First-principles data

Q: What does hybrid DFT (HSE06) give for KTlSe (P4/nmm)?
A: The theoretical minimum direct band gap is 2.25 eV.

Task: estimate the DFT (r2SCAN) result for Ir4Ti2Li (P4/mmm, #123).
Answer: net magnetization 0.00 μB per atom

Q: What does r²SCAN+rVV10 give for Bi2CdBa (I4/mmm, #139)?
A: The ρ_calc is 8.29 g/cm³, the formation energy with respect to competing phases is -16 meV/atom, the cohesion energy is 2.83 eV atom⁻¹ and the total DOS at the Fermi energy is 0.16 per eV per atom.
In experiments on Bi2CdBa (I4/mmm), the density is 8.27 g/cm³ (SrZnBi2 type, single crystal, X-ray density, X-ray diffraction).

Task: estimate the DFT (r2SCAN) result for NbSbO4 (Pna21).
Answer: static relative permittivity 64.0

Task: estimate the DFT (r2SCAN) result for AlGa3 (Cm, #8).
Answer: ρ_calc 5.08 g/cm³, formation energy with respect to competing phases 24 meV/atom and total DOS at the Fermi energy 0.14 per eV per atom

Q: What does DFT (r2SCAN) give for Ga2RuU (Cmcm, #63)?
A: The highest magnetic moment on any atom is 1.75 μ_B, the magnetization is 0.35 T, the magnitude of the spin polarization at the Fermi level is 15 % and the lowest energy among non-FM spin configurations, referenced to FM is 19 meV per magnetic atom.

Q: What does DFT (PBEsol) give for β-SrCN2?
A: The high-frequency relative permittivity is 3.25, the lowest zone-centre optical mode frequency is 202 1/cm, the highest Γ-point phonon frequency including LO–TO splitting is 2165 1/cm and the frequency ω for in-phase motion of strontium and its periodic copies is 138 1/cm.

Q: What does DFT (r2SCAN) give for ZrBe13 (Fm-3c)?
A: The spectral bandwidth of optical hyperbolicity is 0.00 eV, the chroma in the L*a*b* color space is 3, the lightness in CIE L*a*b* colour space is 75, the a* (redness/greenness) is -2, the b* (yellowness/blueness) is -1 and the lowest principal plasma energy is 4.28 eV.